| Crystal | Symmetry | Case | Functional | Remark | Result |
|---|---|---|---|---|---|
| (101)-oriented alpha-cristobalite SiO2 with 4.9 Q3 Si-OH surface sites per nm² | - | band of the O-H stretch of OH bonded to Si (the lower in wavenumber of 2 such; 2 modes per cell) at the reacting site after the step O-HfCl3* + Me2NNH2 → O-HfCl2(NHNMe2)* + HCl (earlier: HfCl4 binds at O-H and loses Cl as HCl), cell covering 1.6 square nanometres | DFT-PBEsol | such values missed their lab check in r2SCAN+rVV10; the product may have lower forms | intensity-weighted mean harmonic frequency 3639 cm⁻¹ |
| bare β-Si3N4(0001) | - | F atom (bonded to C, and to Si of the surface) of intact adsorbed CHF3, coverage 0.67 per nm² | r²SCAN ΔSCF on r²SCAN+rVV10 geometries | its lab check passed, but had no case like this; the surface is metastable, as it has a lower form; at best metastable, as a reacted form is lower; less sure, as electrons probably drifted into a level that the hole pulls down | F 1s core ionization energy (relative to the vacuum level of the surface with no adsorbate, calibrated using one experimental peak) 693.99 eV |
| individual Re atom on the (111) surface of Ir | - | - | r²SCAN+rVV10 | - | shortest distance to an Ir atom at the transition state of the lowest-barrier hop 2.31 Å; hTS of the easiest hop (zero at the clean surface's outermost atom) 1.82 Å; Bader charge at the saddle point for the most favorable hop 0.45 e; absolute value of the Hirshfeld-projected spin moment on the adatom, easiest-hop TS 1.72 μB |
| amorphous Ga2O3 | - | Ga atom (with a share of the trapped electrons; neighbours O at 1.87, 1.91 and 1.91 Å; nearest metal Ga at 2.49 Å; 1.65 Å from the defect) at an O vacancy holding one H (charge -1; as H on metal; the missing O was bonded to 3 Ga; nearest metals Ga at 1.4 Å, Ga at 1.7 Å, Ga at 2.1 Å, Ga at 3.1 Å and Ga at 3.5 Å) | r²SCAN ΔSCF | not checked against measurements; a learned potential made the glass; metals trap two of the electrons; without the cell's charged background, about 0.2 eV higher per unit of positive charge | gallium 2p core-level binding energy minus its mean value in the film without defects -0.69 eV |
| W2C | P-31m | O migration by the interstitial mechanism, at the highest saddle for diffusion in three dimensions, O next to 4 W and 3 C | DFT-r2SCAN | - | lower local-mode energy ħω_⊥ of oxygen transverse to the path (frozen host) 85 meV; vibrational quantum of O for the higher of two modes orthogonal to the reaction coordinate (rigid host) 91 meV |
| hydroxylated monoclinic ZrO2(-111), with 4.5 bridging OH per nm² | - | C atom (in C12H29N3Ta; bonded to 3 H and C; one of 7 alike) of the adsorbed product of the step O-H* + Ta(NtBu)(NEt2)3 → O-Ta(NtBu)(NEt2)2* + HNEt2, coverage 0.75 per nm² | r²SCAN on r²SCAN+rVV10 geometries | the product may have lower forms | net Bader charge of the carbon atom in the ground state 0.01 e; Bader charge on C in the core-hole state, including the charge of the hole -1.08 e; change in adsorbate Bader electron population from the ground state to the core-hole state (overestimates electron transfer) 0.18; max–min spread in initial-state C 1s chemical shifts among like atoms 0.46 eV |
| reaction Ni(dmap)2* → Ni(CH3N(CH3)CH2C(CH3)O)(dmap)* + H* on Al/Ni-terminated NiAl(110) precovered with 7.3 CH3 per nm² | - | 1.64 nm² cell, dmap: 1-dimethylamino-2-propoxide | harmonic transition-state theory on RPBE//rev-vdW-DF2 | may be too fast, as any rise to the separated fragments isn't counted | log10(sr) at 300 °C, with sr the reactive sticking coefficient without blocking by the layer -25.7 |
| pristine surface of amorphous Al2O3 | - | C atom (bonded to H and 2 C; one of 5 alike) of intact adsorbed aniline, surface concentration Γ = 0.90 nm⁻² | PBEsol ΔSCF on r²SCAN+rVV10 geometries | one small patch, and a learned potential made the glass | C 1s core ionization energy (relative to the vacuum level of the surface with no adsorbate, calibrated using one experimental peak) 290.84 eV |
| pristine GaP(110) | - | reaction As2(g) → As2* (adsorption of a growth species), calculated in a cell of 1.25 square nanometers | r²SCAN+rVV10 | - | change in the cell's outward dipole (with the molecule adsorbed, from the slab before adsorption) -0.09 e Å |
| Mo2C | Pbcn | O migration by the interstitial mechanism, in the fastest direction, along [001], under 1 bar each of H2O and H2, as if the solution stayed dilute and no compound formed | RPBE + harmonic transition-state theory on rescaled r²SCAN geometries and vibrations | not checked against measurements; the lowest interstitial has a host atom off its site, which may take a high barrier to reach; in the undisturbed crystal it would dissolve less, bind to vacancies more strongly and perhaps move faster; reaching this path from the most stable site may cost more | log10 permeability in atoms/(m·s) at 100 °C -22.8; log10 permeability in atoms/(m·s) at 400 °C -3.8; log10 permeability in atoms/(m·s) at 800 °C 5.1 |
| Ge(100)-(2×1):Cl with Cl–Ge–Ge–Cl dimers | - | surface Ge atom (bonded to 3 Ge, and to N of the adsorbate; 1.8 Å below the adsorbate-free surface's top heavy atom) beside reacted Hf(NMe2)4 (turned into C8H24ClHfN4 (with Cl from the slab, on Ge)), surface concentration Γ = 0.78 nm⁻² | r²SCAN ΔSCF on r²SCAN+rVV10 geometries | its lab check passed, but had no case like this; a 3p hole stands in for the 3d one; other products may be lower; less sure, as electrons probably drifted into a level that the hole pulls down | Ge 3d5/2 core ionization energy (relative to the vacuum level of the surface with no adsorbate, calibrated using one experimental peak) 35.70 eV; EB(Ge 3d5/2) − EB(substrate Ge 3d5/2) 0.46 eV; relaxation contribution to the Ge 3d5/2 chemical shift with respect to the substrate peak 0.18 eV |
| diamond cubic Si | Fd-3m | Au on Si's site next to In on Si's site, charge 0, spin 1, about C3v symmetry, nucleus: Au with 3 Si at 2.40 to 2.41 Å and 1 In at 2.75 Å, part of the defect and with the most spin | PBEsol on HSE06 geometries | transition-metal guests' couplings missed their lab check; the ground state is unsure; the orbital term is left out, and may be large | ¹⁹⁷Au isotropic hyperfine coupling constant -15.5 MHz; dipolar part T of the ¹⁹⁷Au hyperfine coupling (A∥ = a_iso + 2T) -7.95 MHz |
| HfO2 | P42/nmc | Li on Hf's site | DFT-r2SCAN | - | Bader charge on Li for defect charge state q = +2 0.91 e; Bader charge on Li for defect charge state q = +1 0.91 e; Bader charge on Li for defect charge state q = -1 0.91 e; Bader charge on Li for defect charge state q = -3 0.92 e |
| zinc-blende InP | - | Si–vacancy defect pair (Si_In–V_P), charge +1, spin 1/2, about Cs symmetry, nucleus: In with 4 P at 2.54 to 2.60 Å, 4.02 Å from the atom with the most spin | DD-PBE0 on HSE06 geometries | the isotropic part lacks core polarization | isotropic part of the ¹¹⁵In hyperfine interaction 160 MHz; axial hyperfine parameter b for indium-115 (with A∥ = a + 2b) 13.4 MHz |
| B ingress at the Si-terminated (111) face of NiSi2 | - | 2.0 B nm⁻², initial state: lowest-energy site ≤ 2.58 Å deep, final state: lowest-energy site 2.58–5.16 Å deep | r²SCAN+rVV10 + harmonic transition-state theory on rescaled rev-vdW-DF2 geometries and vibrations | not checked against measurements; a host atom moved far off its site; metastable, as a structure with a displaced host atom lies lower; a lower minimum on the outer side makes the barrier from there higher; the saddle leads to a state with a displaced host atom | base-10 logarithm of the rate constant in s⁻¹ at 200 °C 1.8; base-10 logarithm of the rate constant in s⁻¹ at 300 °C 3.7; base-10 logarithm of the rate constant in s⁻¹ at 400 °C 5.1 |
| bimolecular gas-phase abstraction step NH2 + Zn(CH3)2 → NH3 + Zn(CH2)(CH3) | - | - | ωB97X-D3(BJ) | - | ΔS_rxn at 298 K and 1 bar 5.4 J/(mol K); zero-point vibrational energy contribution to the heat of reaction 5.5 kJ/mol |
| TaN | P-62m | F_i diffusion, F displacing N from its site, fast direction (near-isotropic), F2 at 1 bar, dilute, no compound formed | RPBE + harmonic transition-state theory on rescaled r²SCAN geometries and vibrations | not checked against measurements; a lower path may have been missed | log10 permeability in atoms/(m·s) at 400 °C -9.8; log10 permeability in atoms/(m·s) at 800 °C 0.7 |
| dissociation of C2F5CH2OH into CF3CFCH2OH and F in the gas phase | - | parent molecule: 2,2,3,3,3-pentafluoro-1-propanol | CCSD(T)//ωB97X-D3(BJ) | not checked against measurements | energy required to break the bond at T = 0 K 5.07 eV |
| transfer of one CH3CH(CH2)CH3 ligand from adsorbed Al(CH3CH(CH2)CH3)2(Me-amd) to the Al/Ru-terminated RuAl(110) surface to leave adsorbed Al(CH3CH(CH2)CH3)(Me-amd) | - | Me-amd: N,N'-dimethylacetamidinate | harmonic transition-state theory on optB88-vdW//rev-vdW-DF2 | the same calculation in rev-vdW-DF2 missed its lab check on barriers | lg(k_fwd/s⁻¹) at 200 °C 7.0; lg(k_fwd/s⁻¹) at 300 °C 7.9; lg(k_fwd/s⁻¹) at 400 °C 8.6; base-10 logarithm of the per-site reverse rate constant in s⁻¹ at 300 °C and unit coverages 2.5; log10 of the reactive sticking probability at 300 °C 0.0 |
| amorphous phase of In-Ga-Zn-O with 1:3:6 cation stoichiometry | - | Ga atom (bonded to 4 O; 3.81 Å from the defect) at an O vacancy (charge +2; the missing O was bonded to 1 Ga and 3 Zn; nearest metals Zn at 2.0 Å, Zn at 2.0 Å, Ga at 2.2 Å, Zn at 2.8 Å and Ga at 3.0 Å) | LAK on r²SCAN geometries | such values missed their lab check; a learned potential made the glass; includes a lasting rearrangement of the glass | C_Q(⁷¹Ga) 19.3 MHz |
| amorphous phase of In-Ga-Zn-O with 2:1:3 cation stoichiometry | - | nearest metal to an H on metal at an O vacancy holding one H (charge +1) | HSE06 ΔSCF on r²SCAN geometries | not checked against measurements; a learned potential made the glass; without the cell's charged background, about 0.2 eV higher per unit of positive charge | average Ga 2p binding energy shift for 4 sites occupied by Ga, with respect to the Ga average in the defect-free film 0.23 eV; Ga 2p BE shift vs. the defect-free film's Ga mean (lowest of 4 Ga sites) 0.07 eV; Eb(Ga 2p, highest of 4 Ga sites) − Eb(Ga 2p, defect-free film mean) 0.37 eV |
| hydroxylated bixbyite Y2O3(111), with 3.1 bridging OH per nm² | - | etch step *Y + *OH + HF(g) + H2O(g) → *Y-F + H2O(g) + H2O(g) (HF turning OH into H2O, with H2O as the proton's relay), simulation cell with a 1.94 nm² cross-section parallel to the surface | r²SCAN+rVV10 | - | Bader atomic charge of the reacting fluorine atom in the transition-state structure -0.80 e |
| A-La2O3 | - | Ti at the La position (Ti_La), charge 0, spin 1/2, about Cs symmetry, nucleus: O with 1 Ti at 1.98 Å and 3 La at 2.36 to 2.37 Å, 1.98 Å from the atom with the most spin | DD-PBE0 on HSE06 geometries | the sign means little, as η is near 1 | CQ(¹⁷O) -1.56 MHz |
| SiO2/Si0.75Ge0.25(001) strained to Si | - | Si atom (bonded to 4 O at 1.61 to 1.63 Å; 5.2 Å from the defect's centre; 1.4 Å into the amorphous SiO2 from the interface) at interstitial H (charge 0; spin moment 1 μB; 0.9 Å into the amorphous SiO2 from the interface) in a stack | HSE06 ΔSCF | atoms' shifts narrowly missed their lab check; one small model of the interface; the alloy is an ordered stand-in; the mean of any spin-split line; the frozen core made Si's shifts 12% too large in test molecules; includes this model's interface dipole | Si 2p core-level shift relative to the mean binding energy inside defect-free Si0.75Ge0.25 3.71 eV |